Calculated properties

At the r²SCAN+U level, the (112) surface of orthorhombic perovskite YCoO₃ (on: cation) (remark: with the H2O and NH3 split) shows an E_ads(H₂O) − E_ads(NH₃) on a metal or metalloid ion of -0.73 eV.
According to r²SCAN+U, the (11-2) surface of triclinic CaLaFeSbO₆ (space group P1) (remark: with the H2O and NH3 split) has an E_ads(H₂O) − E_ads(NH₃) on a metal or metalloid ion of -0.52 eV.
According to DFT-r2SCAN, the (111) surface of monoclinic Sr₂ErBiO₆ (space group P2₁/c) (on: cation) (remark: with the H2O and NH3 split) has an E_ads(H₂O) − E_ads(NH₃) on a metal or metalloid ion of -1.11 eV.
According to r²SCAN+U, the (110) surface of cubic Sr₃V₅O₁₂ (space group Ia-3d) (remark: with the H2O and NH3 split) has an E_ads(H₂O) − E_ads(NH₃) on a metal or metalloid ion of -0.94 eV.
According to DFT-r2SCAN, the (010) surface of monoclinic Sr₄LaO(BO₃)₃ (space group Cm) (on: cation) (remark: with the H2O and NH3 split) has an E_ads(H₂O) − E_ads(NH₃) on a metal or metalloid ion of -1.14 eV.